According to r²SCAN+rVV10, Ta/N co-substituted polar orthorhombic Hf0.5Zr0.5O2, Ta at 12.5% of the cation sublattice and N at 6.25% of the anion sublattice (stress-free, one quasi-random Hf14Zr14Ta4O60N4 cell, uniform polarization reversal through the tetragonal structure) (remark: the tetragonal structure is distorted) has a mean travel of the anions relative to the cations of 0.573 Å and an effective charge of an anion over its travel of -1.97 e.